| Crystal | Symmetry | System | Theory | Remark | Result |
|---|---|---|---|---|---|
| Rh4NiIn5 intermetallic | P4/mmm, no. 123 | (110) face, 6.6 Å slab | DFT (PBEsol) | doubtful | DOS near EF (about ±0.2 eV) 0.568 states/eV per atom |
| SrPtIn4 intermetallic | Cmcm, no. 63 | (110) face, 13.2 Å slab | hybrid DFT (HSE06) | - | DOS near EF (about ±0.2 eV) 0.354 states/eV per atom |
| manganese platinum silicide (MnPt7Si2) | I4/mmm, no. 139 | (100) face, 3.9 Å slab | DFT (r2SCAN) | not the ground state | DOS near EF (about ±0.2 eV) 0.396 states/eV per atom; spin polarization near the Fermi level -9.80 %; maximum local spin moment 4.292 μB |
| ZrPo | P6_3/mmc, no. 194 | - | HSE03 | - | DOS near EF (about ±0.2 eV) 0.287 states/eV per atom |
| ZrVAg intermetallic | P4/nmm, no. 129 | (101) face, 11.8 Å slab | MS-B86bl | - | DOS near EF (about ±0.2 eV) 0.999 states/eV per atom |
| barium indium phosphide (BaInP) | - | slab model of the (100) surface, thickness t ≈ 8 Å (ordered-cell indices), Ca substitution at the outermost Ba sites | DFT (PBEsol) | - | DOS near EF (about ±0.2 eV) 0.279 states/eV per atom |
| PdAuSn intermetallic | I4mm, no. 107 | (110) face, 12.5 Å slab | HSE12s | - | DOS near EF (about ±0.2 eV) 0.245 states/eV per atom |
| LaRu2GeSi | I4mm | (100) surface, 6.3 Å film | hybrid DFT (HSE06) | - | DOS near EF (about ±0.2 eV) 0.495 states/eV per atom |
| RuNi4 intermetallic | I4/m, no. 87 | (110) face, 7.9 Å slab | DFT (r2SCAN) | - | DOS near EF (about ±0.2 eV) 1.637 states/eV per atom |
| thorium carbide (ThC) | - | slab model of the (001) surface, with a thickness of about 8 Å | PBEsol+SOC | - | DOS near EF (about ±0.2 eV) 0.353 states/eV per atom |
| Ni3Sb | I4/mmm | (100) surface, 9.2 Å film | DFT (PBEsol) | - | DOS near EF (about ±0.2 eV) 1.190 states/eV per atom |
| BaSr2Pd2 intermetallic | Cmc2_1, no. 36 | (100) face, 4.5 Å slab | DFT (LDA) | - | DOS near EF (about ±0.2 eV) 0.577 states/eV per atom |
| Sc3Co2Pd intermetallic | P4/mmm, no. 123 | (110) face, 4.4 Å slab | r2SCAN+rVV10 | - | DOS near EF (about ±0.2 eV) 0.874 states/eV per atom; spin polarization near the Fermi level -36.63 %; maximum local spin moment 1.325 μB |
| iron silicide (Fe2Si) | P-62m, no. 189 | (10-10) face, 22.2 Å slab | DFT (r2SCAN) | - | DOS near EF (about ±0.2 eV) 0.455 states/eV per atom; spin polarization near the Fermi level -52.96 %; maximum local spin moment 2.760 μB |
| ordered Sb2Se1.5Te1.5 | Immm, no. 71 | - | HSEsol | - | DOS near EF (about ±0.2 eV) 0.406 states/eV per atom |
| Au2Ag8In intermetallic | C2/m, no. 12 | (001) face, 6.2 Å slab | HISS | - | DOS near EF (about ±0.2 eV) 0.283 states/eV per atom |